- 4H-SiC:Be (P63mc, [Be] = 1.3×10²¹ cm⁻³, 2.78% of C sites), dopants: neutral and periodic, site: quasi-cubic, neighbors: 4 Si, lattice: undoped r2SCAN, site symmetry: 3m, SOC: off: TASK on r²SCAN geometries (remark: not checked against measurements; another form is close in energy, and other methods may prefer it; the valence band edge is ill-defined) theoretical center energy of the second-lowest majority-spin in-gap band relative to E_v 0.63 eV, theoretical bottom of the second-lowest in-gap impurity band in the majority-spin channel, referenced to the valence band maximum 0.36 eV, theoretical upper edge of the second-lowest majority-spin in-gap impurity band relative to the VBM 0.91 eV, occupation fraction of the 2nd-lowest majority-spin gap-state band 100 %, Be projection of the second majority-spin impurity band up from the bottom of the gap 25 %, share of the second-lowest majority-spin intragap impurity band carried by the host atoms adjacent to the Be dopant 26 %